DFT results

crystal  case  functional  remark  result
Li-Ti co-doped wurtzite GaN with 2.08% Li and 4.17% Ti on the cation sites  relaxed lattice parameters and positions (zero stress), one Ga45Ti2LiN48 SQS, no configurational averaging  r²SCAN+rVV10  -  cell volume divided by the number of cation sites 22.69 Å³; c/a ratio 1.624; u_avg (wurtzite internal parameter) 0.3774
Hf0.5Zr0.5O2 (polar orthorhombic Pca2₁) doped with Sc on 6.25% of the cation sublattice and charge-balanced by vacancies on 1.56% of O sites  (001) thin film, -2% epitaxial strain, one Hf15Zr15Sc2O63 SQS supercell, lowest unconstrained path found for ferroelectric switching of 32 f.u.  r²SCAN+rVV10  -  volume per cation at the transition state 32.74 Å³; calculated band gap (at the transition state) 4.05 eV
NaCl-type GaN with Ti on 18.8% of cation sites, compensated by 6.25% cation-site vacancies  relaxed lattice parameters and positions (zero stress), one Ga36Ti9N48 SQS, no configurational averaging  r²SCAN+rVV10  -  cell volume divided by the number of cation sites 18.79 Å³
rock salt ZnO with Be on 25% of the cation sites  stress-free, one quasi-random Zn36Be12O48 cell  r²SCAN+rVV10  -  cell volume divided by the number of cation sites 18.82 Å³
w-ZnO:Mg with Mg at 33.3% of cation sites  (0001) film, +1% biaxial strain, Zn32Mg16O48 SQS cell, homogeneous polarization switching via the h-BN-like structure  r²SCAN+rVV10  -  volume per cation at the transition state 21.35 Å³; c/a (TS) 1.409; calculated band gap (at the transition state) 2.39 eV
zinc blende GaN with Mg on 25% of the cation sites and Hf on 25% of the cation sites  stress-free, one quasi-random Ga24Mg12Hf12N48 cell  r²SCAN+rVV10  -  cell volume divided by the number of cation sites 25.18 Å³
wurtzite GaN with B on 12.5% of the cation sites  stress-free, one quasi-random Ga42B6N48 cell, lowest unconstrained path found for polarization reversal in 48 formula units  r²SCAN+rVV10  -  volume per cation at the transition state 21.53 Å³; c/a (TS) 1.646; calculated band gap (at the transition state) 2.59 eV
Zn-Ta co-doped wurtzite AlN with 33.3% Zn and 16.7% Ta on the cation sites  σ = 0, Al24Zn16Ta8N48 SQS (one configuration), homogeneous P reversal, wurtzite → h-BN-like → inverted wurtzite  r²SCAN+rVV10  -  volume per cation at the transition state 21.75 Å³; c/a (TS) 1.303; calculated band gap (at the transition state) 1.50 eV
polar orthorhombic Hf0.5Zr0.5O2 (space group Pca2₁)  biaxially strained (+2%) (001) film, single Hf16Zr16O64 SQS, coherent polarization reversal through the tetragonal structure  r²SCAN+rVV10  the tetragonal structure is no minimum here, so the path may pass by others  volume per cation at the transition state 34.55 Å³; calculated band gap (at the transition state) 4.84 eV
polar orthorhombic HfO2 (space group Pca2₁)  (001)-oriented film under -1% epitaxial (biaxial) strain, coherent switching in which polar and spacer layers interchange  r²SCAN+rVV10  -  volume per cation at the transition state 32.70 Å³; calculated band gap (at the transition state) 5.25 eV
wurtzite Al0.75Sc0.25N with B on 8.33% of the cation sites  (0001) film at +1% biaxial strain, one quasi-random Al32Sc12B4N48 cell, uniform polarization reversal through the layered hexagonal structure  r²SCAN+rVV10  -  volume per cation at the transition state 20.44 Å³; c/a (TS) 1.390; calculated band gap (at the transition state) 2.08 eV
Zn-Zr co-doped wurtzite AlN with 25% Zn and 25% Zr on the cation sites  σ = 0, Al24Zn12Zr12N48 SQS (one configuration), homogeneous P reversal, wurtzite → h-BN-like → inverted wurtzite  r²SCAN+rVV10  -  volume per cation at the transition state 22.82 Å³; c/a (TS) 1.282; calculated band gap (at the transition state) 1.10 eV
Y-doped antipolar orthorhombic Pbca Hf0.5Zr0.5O2 with 6.25% Y on the cation sites and 1.56% charge-compensating O vacancies on the O sites  coherent with the (111) plane of the polar phase at +2% biaxial strain, in its own most stable orientation, one SQS supercell (Hf15Zr15Y2O63)  r²SCAN+rVV10  -  cell volume divided by the number of cation sites 34.43 Å³; half the trace of the in-plane stress tensor (tensile positive) 7.2 GPa
polar orthorhombic (Pca21) ZrO2 with Ge on 6.25% of the cation sites, with the dopants filling adjacent cation planes in turn, normal to the polar phase's c axis  stress-free, Zr30Ge2O64 cell, uniform polarization reversal with the polar and spacer layers swapping roles  r²SCAN+rVV10  -  volume per cation at the transition state 33.86 Å³; calculated band gap (at the transition state) 4.50 eV
tetragonal (P42/nmc) ZrO2 with Si on 6.25% of the cation sites and Sn on 6.25% of the cation sites  stress-free, one quasi-random Zr28Si2Sn2O64 cell  r²SCAN+rVV10  the tetragonal cell is distorted, and is tetragonal only on average  cell volume divided by the number of cation sites 33.61 Å³
zincblende GaN with 25% Gd cation substitution  relaxed lattice parameters and positions (zero stress), one Ga36Gd12N48 SQS, no configurational averaging  r²SCAN+rVV10  -  cell volume divided by the number of cation sites 25.79 Å³
layered hexagonal phase of GaN containing zinc at 8.33% and silicon at 8.33% of the cation sites, constrained to stay flat  relaxed lattice parameters and positions (zero stress), one Ga40Zn4Si4N48 SQS, no configurational averaging  r²SCAN+rVV10  -  cell volume divided by the number of cation sites 21.81 Å³; c/a ratio 1.413
Ti-substituted Pca2₁ Hf0.5Zr0.5O2, 6.25% of cation sites  (111) growth plane, +3% biaxial strain, disorder represented by a single quasi-random Hf15Zr15Ti2O64 supercell  r²SCAN+rVV10  -  cell volume divided by the number of cation sites 34.42 Å³; avg. polar displacement of anions vs. ideal fluorite lattice sites 0.210 Å; half the trace of the in-plane stress tensor (tensile positive) 6.7 GPa
Hf0.5Zr0.5O2 (polar orthorhombic Pca2₁) doped with Mg on 3.12% of the cation sublattice and charge-balanced by vacancies on 1.56% of O sites  uniform switching with polar-spacer interchange, (001) film, ε_biax = 0%, one quasirandom Zr16Hf15MgO63 cell  r²SCAN+rVV10  -  volume per cation at the transition state 33.48 Å³; calculated band gap (at the transition state) 4.48 eV
polar orthorhombic (Pca21) Hf0.5Zr0.5O2 with Y on 6.25% of the cation sites, Sc on 6.25% of the cation sites and compensating vacancies on 3.12% of the O sites  stress-free, one quasi-random Hf14Zr14Y2Sc2O62 cell  r²SCAN+rVV10  the polar phase is strongly distorted  cell volume divided by the number of cation sites 33.69 Å³; avg. polar displacement of anions vs. ideal fluorite lattice sites 0.165 Å
layered hexagonal (held flat) Al0.75Sc0.25N with Si on 12.5% of the cation sites and compensating vacancies on 4.17% of the cation sites  stress-free, one quasi-random Al28Sc12Si6N48 cell  r²SCAN+rVV10  -  cell volume divided by the number of cation sites 21.02 Å³; c/a ratio 1.260
polar orthorhombic (Pca21) Hf0.5Zr0.5O2 with Ca on 3.12% of the cation sites and compensating vacancies on 1.56% of the O sites  clamped to the polar phase's (001) plane at -3% biaxial strain, in its own lowest orientation, one quasi-random Zr16Hf15CaO63 cell  r²SCAN+rVV10  -  cell volume divided by the number of cation sites 33.13 Å³; half the trace of the in-plane stress tensor (tensile positive) -5.3 GPa
cation-codoped polar orthorhombic HfO2 containing Gd (6.25% of cation sites) and Nb (6.25% of cation sites)  fully relaxed, one Hf28Gd2Nb2O64 SQS, uniform shift-across (SA) switching path through Pbcm, O passing through the cation planes  r²SCAN+rVV10  4f levels left out  volume per cation at the transition state 32.66 Å³; calculated band gap (at the transition state) 3.69 eV
wurtzite Al0.75Sc0.25N with substitutional Mg on 6.25% of cations, charge-compensated by N vacancies on 2.08% of the N sublattice  zero stress, single Al33Sc12Mg3N47 SQS, lowest-energy unconstrained switching path found, 48 f.u. reversed  r²SCAN+rVV10  -  volume per cation at the transition state 22.92 Å³; c/a (TS) 1.511; calculated band gap (at the transition state) 1.38 eV
tetragonal (P42/nmc) ZrO2 with Sb on 18.8% of the cation sites and compensating vacancies on 4.69% of the O sites  stress-free, one quasi-random Zr26Sb6O61 cell  r²SCAN+rVV10  the tetragonal cell is distorted, and is tetragonal only on average  cell volume divided by the number of cation sites 34.65 Å³
antipolar o-ZrO2 (Pbca) with Si substituted at 12.5% of the cation sites  relaxed lattice parameters and positions (zero stress), one Zr28Si4O64 SQS, no configurational averaging  r²SCAN+rVV10  -  cell volume divided by the number of cation sites 32.99 Å³
wurtzite AlN with a B cation site fraction of 16.7% and every dopant column along c fully occupied  no external stress, supercell composition Al40B8N48  r²SCAN+rVV10  -  cell volume divided by the number of cation sites 19.06 Å³; c/a ratio 1.596; u_avg (wurtzite internal parameter) 0.3831
calcium-doped tetragonal ZrO2 (space group P42/nmc) with Ca on 6.25% of its cation sites and compensating vacancies on 3.12% of its O sites  coherent with the (111) plane of the polar phase at +2% biaxial strain, in its own most stable orientation, one SQS supercell (Zr30Ca2O62)  r²SCAN+rVV10  the tetragonal cell is distorted, and is tetragonal only on average  cell volume divided by the number of cation sites 34.37 Å³; half the trace of the in-plane stress tensor (tensile positive) 3.4 GPa
wurtzite ZnO with Na on 16.7% of the cation sites and Al on 16.7% of the cation sites  stress-free, one quasi-random Zn32Na8Al8O48 cell  r²SCAN+rVV10  -  cell volume divided by the number of cation sites 23.73 Å³; c/a ratio 1.589; u_avg (wurtzite internal parameter) 0.3829
antipolar orthorhombic (Pbca) HfO2 with Al on 6.25% of the cation sites, compensating vacancies on 1.56% of the O sites and uncompensated vacancies on 1.56% of the O sites  stress-free, one quasi-random Hf30Al2O62 cell  r²SCAN+rVV10  -  cell volume divided by the number of cation sites 32.36 Å³
wurtzite-structure GaN with an overall cation-site Sc fraction of 33.3% and the dopants placed only in every other basal plane  stress-free Ga32Sc16N48 supercell, lowest-barrier unconstrained polarization reversal pathway found in 48 f.u.  r²SCAN+rVV10  -  volume per cation at the transition state 25.10 Å³; c/a (TS) 1.612; calculated band gap (at the transition state) 2.17 eV
w-ZnO:Ca with Ca at 8.33% of cation sites  relaxed lattice parameters and positions (zero stress), one Zn44Ca4O48 SQS, no configurational averaging  r²SCAN+rVV10  -  cell volume divided by the number of cation sites 24.13 Å³; c/a ratio 1.592; u_avg (wurtzite internal parameter) 0.3834